DFT results

Compound, Case, Theory, Remark, Result
Ta(NH2)Cl(ads) → Ta(NH)Cl(ads) + H(ads) on ε-TaN(10-11) (N termination), -, RPBE//rev-vdW-DF2, this method puts whole depositions too far uphill, reaction energy (each species adsorbed separately) -0.97 eV
amorphous Al2O3, "reaction Al-O + HBr → Al-Br + H-O of one molecule with one Al-O bond, at one 1.74 Å bond picked as typical, with the attacked Al bonded to 4 O, and the leaving O to 3 Al at angles of 114° and 116° to the bond", r2SCAN on r2SCAN+rVV10 geometries, the same calculation in r2SCAN+rVV10 missed its lab check on reaction energies; a learned potential made the glass; other bonds change too; the search is unsure in glasses with a metal; the attacked bond doesn't fully break, "reaction energy (from the free gas and the empty glass, negative if favourable) 1.54 eV"
reaction CoH(tmeda)Cl* → Co(tmeda)Cl* + H* on Al/Co-terminated CoAl(110), tmeda: tetramethylethylenediamine, rev-vdW-DF2, this method puts whole depositions too far uphill; the program warned about an electronic state, reaction energy (each species adsorbed separately) 0.00 eV
the reaction CHCHCHC* → CCHCHC* + H* on Si-terminated C54-TiSi2(111), -, rev-vdW-DF2, not checked against measurements; the surface itself rearranges, reaction energy (each species adsorbed separately) 0.30 eV
C2H2* → 2 CH* on Si-precovered Rh(111) (15.9 Si/nm²), periodic surface cell of 1.01 square nanometres, r2SCAN+rVV10//rev-vdW-DF2, not checked against measurements; the slab's lower magnetic state isn't used, reaction energy (each species adsorbed separately) -0.64 eV
Ru(0001) surface reaction CF3COCHCOCF3(ad) → CF2C(O)CHC(CF3)O(ad) + F(ad), hfac: hexafluoroacetylacetonate, rev-vdW-DF2, not checked against measurements, reaction energy (each species adsorbed separately) -0.45 eV
reaction NH* + O* → OH* + N* on Si-terminated NiSi2(111), -, optB88-vdW//rev-vdW-DF2, not checked against measurements, reaction energy (each species adsorbed separately) -0.07 eV
reaction CH3C(O)CHC(CH2)O* + O* → CH2C(O)CHC(CH2)O* + OH* on the Mo(111) surface, -, optB88-vdW//rev-vdW-DF2, not checked against measurements, reaction energy (each species adsorbed separately) 0.31 eV
α-cristobalite SiO2(101) with 4.9 F per nm², "etch step (*O)2SiF2 + H(g) → (*O)SiHF2 + *O• (H• breaking the Si-O back bond, from the Si side; once the site has reacted with 1 HF), 1.63 nm² cell", HSE06-D3(BJ)//r2SCAN+rVV10 with a ωB97M-V cluster correction, not checked against measurements; other bonds change too, reaction energy (from the separated reactants to the product) 1.87 eV
clean (110) surface of tungsten, "reaction HfCp2Me2 → Hf(C5H5)2Me* + Me* (HfCp2Me2 = bis(cyclopentadienyl)dimethylhafnium) at a full inhibitor layer of ethanol (bound by EtOH → C2H5O* + ½ H2; 6.7 per nm²), 1.48 nm² periodic slab model", r2SCAN+rVV10, "not checked against measurements; a product has no bond to the surface, and might desorb; the inhibitors move aside, over an unknown barrier", reaction energy (from the separated reactants to the adsorbed products) 0.89 eV
cyclo[CH2CH2CH2CHCH]* → cyclo[CH2CH2CHCHCH]* + H* on Ni/Si-terminated NiSi(111), -, RPBE//rev-vdW-DF2, not checked against measurements, reaction energy (each species adsorbed separately) -0.41 eV
amorphous Si3N4 surface with 4.3 NH2 nm⁻² and 4.3 NH nm⁻², "reaction N-H* + MoCl5 → N-MoCl4* + HCl, 1.16 nm² periodic slab model", r2SCAN+rVV10, not checked against measurements; its edge-sharing tetrahedra may be unusually reactive; one patch of a glass that a learned potential made; the slab has a lower form, "reaction energy (from the separated reactants to the separated products) -0.64 eV; reaction energy (from the separated reactants to the separated products, with the surface annealed) -0.83 eV"
"H atom transfer from adsorbed CHOH to the Si-terminated (112) surface of tetragonal MoSi2, leaving COH*", -, r2SCAN+rVV10//rev-vdW-DF2, not checked against measurements; the surface itself rearranges, reaction energy (each species adsorbed separately) -0.03 eV
reaction Al(dmap)(CH3)* → Al(dmap)* + CH3* on Ni(111), dmap: 1-dimethylamino-2-propoxide, rev-vdW-DF2, this method puts whole depositions too far uphill, reaction energy (each species adsorbed separately) -0.26 eV
Cu2O(100) with 5.6 bridging OH/nm² (model of native copper oxide), "reaction O-H* + Ru(EtCp)2 → O-Ru(EtCp)* + EtCpH (Ru(EtCp)2 = bis(ethylcyclopentadienyl)ruthenium), 1.43 nm² periodic slab model", HSE06-D3(BJ)//r2SCAN+rVV10, not checked against measurements, "reaction energy (from the separated reactants to the adsorbed products) 0.68 eV; reaction energy (from the separated reactants to the separated products) 1.69 eV; reaction energy (from the separated reactants to the separated products, with the surface annealed) 1.48 eV; desorption energy of the gaseous product 1.02 eV"
reaction Mo((CH3)3CNH)((CH3)3CN)(NH3)* → Mo((CH3)3CN)2(NH3)* + H* on Mo/N-terminated β-Mo2N(001), -, r2SCAN+rVV10//rev-vdW-DF2, this method puts whole depositions too far uphill; the program warned about an electronic state, reaction energy (each species adsorbed separately) -0.14 eV